* low-density amorphous InGaZnO4 (5.24 g/cm³), metal with a share of the trapped electrons at an O vacancy holding one H (charge -1; with two electrons trapped on metals): r2SCAN ΔSCF (remark: not checked against measurements; a learned potential made the glass; some sites may ionize in a larger cell; most sites are probably less stable than at charge +1) scatter (1σ) of the core-level Ga 2p binding-energy shift (over 7 sites where that is Ga) 0.27 eV, scatter (1σ) of the core-level Zn 2p binding-energy shift (over 8 sites where that is Zn) 0.33 eV